Formula, Space group, Case, Theory, Result, measured
K3Cr2V2F13, I4/mmm, -, r2SCAN, density 3.69 g/cm³; ΔE vs. competing phases 91 meV atom⁻¹; atomization energy per atom 4.56 eV atom⁻¹; total density of states (TDOS) at E_F 0.13 per eV per atom, -
Bi2Nb5O4, I4/mmm, -, r2SCAN+rVV10, density 8.07 g/cm³; ΔE vs. competing phases 113 meV atom⁻¹; atomization energy per atom 6.12 eV atom⁻¹; total density of states (TDOS) at E_F 0.33 per eV per atom, -
triclinic AsGa2InS4Zn, "P1, No. 1", -, r2SCAN+rVV10, density 4.28 g/cm³; atomization energy per atom 3.61 eV atom⁻¹, -
rhombohedral FrLuO2, "R-3m, No. 166", -, r2SCAN+rVV10, density 9.82 g/cm³; ΔE vs. competing phases 43 meV atom⁻¹, -
monoclinic CsSbSe2, "C2/m, No. 12", treated as non-magnetic, r2SCAN, density 4.29 g/cm³; atomization energy per atom 2.87 eV atom⁻¹, CsSbSe2 (P21/c): density = 4.92 g/cm³ (direct density measurement)
rhombohedral SZn, "R3m, No. 160", -, r2SCAN, density 4.13 g/cm³; ΔE vs. competing phases -599 meV atom⁻¹; atomization energy per atom 3.19 eV atom⁻¹, "SZn (phase not stated): density = 3980 kg/m³ (298 K), cohesive energy = 615.51 kJ/mol (standard enthalpy of atomisation at 298 K)"
cubic SbSe3Tb3, "I4_132, No. 214", -, r2SCAN+rVV10, density 6.70 g/cm³; ΔE vs. competing phases 39 meV atom⁻¹, -
cubic AgAlCs2F6, "Fm-3m, No. 225", -, r2SCAN+rVV10, density 5.32 g/cm³; ΔE vs. competing phases -25 meV atom⁻¹; atomization energy per atom 4.47 eV atom⁻¹, -
triclinic O6Sn5, "P-1, No. 2", -, r2SCAN, density 5.79 g/cm³; ΔE vs. competing phases 46 meV atom⁻¹; atomization energy per atom 4.52 eV atom⁻¹, -
tetragonal La2RuSn2Zr3, "P4/mmm, No. 123", -, r2SCAN, density 6.96 g/cm³; ΔE vs. competing phases 40 meV atom⁻¹; atomization energy per atom 5.37 eV atom⁻¹; total density of states (TDOS) at E_F 0.59 per eV per atom, -
B5C2N5, Pmma, -, r2SCAN, density 2.19 g/cm³; ΔE vs. competing phases 60 meV atom⁻¹; atomization energy per atom 6.93 eV atom⁻¹, -
pyrochlore Ge2O7Sm2, -, -, HSE06, density 7.31 g/cm³; ΔE vs. competing phases 53 meV atom⁻¹, -
monoclinic PSbSnZn, "Cc, No. 9", -, r2SCAN+rVV10, density 5.31 g/cm³; ΔE vs. competing phases 24 meV atom⁻¹; atomization energy per atom 3.02 eV atom⁻¹, -
tetragonal Co5FeTi2, "P4/mmm, No. 123", -, r2SCAN, density 7.67 g/cm³; ΔE vs. competing phases 66 meV atom⁻¹; atomization energy per atom 4.90 eV atom⁻¹; total density of states (TDOS) at E_F 0.63 per eV per atom, -
hexagonal LuPtSn, "P-62m, No. 189", -, PBEsol, density 13.28 g/cm³; total density of states (TDOS) at E_F 0.33 per eV per atom, -
InPO4, Pmn21, -, r2SCAN, density 4.75 g/cm³; ΔE vs. competing phases 22 meV atom⁻¹; atomization energy per atom 5.09 eV atom⁻¹, "InPO4 (orthorhombic, Cmcm): density = 4.9 g/cm³ (298 K)"
orthorhombic Au2S4SnSr, "C222_1, No. 20", -, r2SCAN, density 6.13 g/cm³; ΔE vs. competing phases 18 meV atom⁻¹; atomization energy per atom 3.80 eV atom⁻¹, -
1T-NiTe2, -, -, r2SCAN, density 7.43 g/cm³; ΔE vs. competing phases -20 meV atom⁻¹; atomization energy per atom 3.29 eV atom⁻¹; total density of states (TDOS) at E_F 0.51 per eV per atom, "density = 7.35 g/cm³ (melonite, specific gravity of mineral)"
tetragonal As2CdMg2, "P-4m2, No. 115", treated as non-magnetic, r2SCAN, density 4.23 g/cm³; atomization energy per atom 2.61 eV atom⁻¹, -
monoclinic O12ScY7, "C2/c, No. 15", -, r2SCAN+rVV10, density 4.95 g/cm³; ΔE vs. competing phases 14 meV atom⁻¹; atomization energy per atom 7.35 eV atom⁻¹, -
hexagonal C2Sc3Ti, "P6_3/mmc, No. 194", -, r2SCAN, density 3.52 g/cm³; atomization energy per atom 5.88 eV atom⁻¹; total density of states (TDOS) at E_F 0.305 per eV per atom, -
orthorhombic FO2V, "P2_12_12_1, No. 19", -, r2SCAN+rVV10, density 3.59 g/cm³; ΔE vs. competing phases 59 meV atom⁻¹; atomization energy per atom 5.49 eV atom⁻¹, -
geikielite (MgO3Ti), "R-3, No. 148", -, r2SCAN, density 3.90 g/cm³; ΔE vs. competing phases -20 meV atom⁻¹; atomization energy per atom 6.22 eV atom⁻¹, density = 3.895 g/cm³ (geikielite)
cubic NiTiZn2, "F-43m, No. 216", -, r2SCAN, density 7.51 g/cm³; ΔE vs. competing phases 22 meV atom⁻¹; atomization energy per atom 3.38 eV atom⁻¹; total density of states (TDOS) at E_F 0.42 per eV per atom, -
tetragonal CaO8P2Zr, "I-4m2, No. 119", -, r2SCAN, density 3.95 g/cm³; ΔE vs. competing phases 12 meV atom⁻¹; atomization energy per atom 6.16 eV atom⁻¹, -
monoclinic LaO24Sb2W4Y5, "P2, No. 3", -, PBEsol, density 7.09 g/cm³; ΔE vs. competing phases 28 meV atom⁻¹, -
triclinic BeCu12Hg5S6Se18Sn6, "P1, No. 1", -, r2SCANh, density 6.11 g/cm³; ΔE vs. competing phases 19 meV atom⁻¹, -
monoclinic Cs4Sn2Te7, "C2, No. 5", -, r2SCAN+rVV10, density 4.59 g/cm³; ΔE vs. competing phases 27 meV atom⁻¹; atomization energy per atom 2.92 eV atom⁻¹, "Cs4Sn2Te7 (monoclinic): density = 4.64 g/cm³ (calculated from lattice parameters, X-ray)"
triclinic Cl10Er6Pd, "P-1, No. 2", -, r2SCAN+rVV10, density 5.43 g/cm³, -
Sc2Te3, P-31c, -, r2SCAN+rVV10, density 5.24 g/cm³; atomization energy per atom 4.63 eV atom⁻¹, Sc2Te3 (hexagonal): density = 5.29 g/cm³ (298 K); Sc2Te3 (phase not stated): cohesive energy = 4.38 eV per atom (heats of formation)
trigonal N4NaNb3, "P-3m1, No. 164", -, r2SCAN, density 6.61 g/cm³; ΔE vs. competing phases 118 meV atom⁻¹; atomization energy per atom 5.98 eV atom⁻¹; total density of states (TDOS) at E_F 0.03 per eV per atom, -
Cu3PTe4, I-42m, -, r2SCAN+rVV10, density 6.03 g/cm³; ΔE vs. competing phases 59 meV atom⁻¹; atomization energy per atom 3.26 eV atom⁻¹; total density of states (TDOS) at E_F 0.12 per eV per atom, -